Computed values

Task: estimate the DFT-PBEsol result for a single Ru adatom at an A step (with a square microfacet) of Cu(111) (remark: the same calculation in r2SCAN+rVV10 missed its lab check on barriers; the adatom is metastable, as it's lower once it enters or rearranges the surface).
Answer: energy barrier for adatom hops across the upper terrace 0.076 eV, ledge diffusion barrier, hopping at the foot of the step 0.472 eV, step-descent barrier by hopping, from the upper step edge 1.035 eV, step-edge (Ehrlich–Schwoebel) barrier for interlayer hopping, descent saddle minus terrace saddle 0.913 eV, step-edge exchange barrier for downward transport, referenced to the adatom at the upper edge 0.043 eV and Ehrlich-Schwoebel (ES) barrier, exchange mechanism, as descent saddle minus terrace saddle -0.079 eV

Q: What does r2SCAN+rVV10 give for a single Rh adatom at an A-type step on Rh(111) with 50% Mn in the edge row, at every other site (remark: this method missed its lab check on barriers; the adatom is metastable, as it's lower once it enters or rearranges the surface; the added element's arrangement is assumed)?
A: The energy barrier for adatom hops across the upper terrace is 0.217 eV, the ledge diffusion barrier, hopping at the foot of the step is 0.825 eV, the step-descent barrier by hopping, from the upper step edge is 0.922 eV, the step-edge (Ehrlich–Schwoebel) barrier for interlayer hopping, descent saddle minus terrace saddle is 0.746 eV, the step-edge exchange barrier for downward transport, referenced to the adatom at the upper edge is 0.094 eV and the Ehrlich-Schwoebel (ES) barrier, exchange mechanism, as descent saddle minus terrace saddle is -0.082 eV.